crystal & case & theory & remark & log10(net TOF / s⁻¹) at 150 °C, without competing reactions & log10(net TOF / s⁻¹) at 250 °C, without competing reactions & log10(net TOF / s⁻¹) at 350 °C, without competing reactions & log10(net TOF / s⁻¹) at 450 °C, without competing reactions \\
\hline
amorphous HfO$_{2}$ with 6.7 OH per square nanometre, following O-H* + MoO$_{2}$Br$_{2}$ → O-MoO$_{2}$Br* + HBr & reaction MoO2Br* + H2 → MoHO2* + HBr, surface cell area 1.19 nm², p = 10 Pa & transition-state theory on r2SCAN+rVV10 & not checked against measurements; one patch of a glass that a learned potential made & -12.1 & -9.0 & -7.0 & -5.7 \\